Simulation summary

## bare Mo(110) versus AlN(0001), with NH2 on three in four of the top Al atoms and NH3 on the rest, initial uptake of bis(ethylbenzene)molybdenum with no inhibitor, precursor supplied at 10 Pa
transition-state theory on optB88-vdW//r²SCAN+rVV10 (no better than guessing on published processes) results
remark: r2SCAN+rVV10 missed its lab check on sticking probabilities; first steps on ideal surfaces, not a film's selectivity; this approach missed its lab check on selectivity; uptake on AlN is rough; uptake on Mo(110) may be too high
log10 of the uptake rate on Mo(110) over that on AlN (150 °C): 14.4
log10 of the uptake rate on Mo(110) over that on AlN (250 °C): 12.3
log10 of the uptake rate on Mo(110) over that on AlN (350 °C): 10.9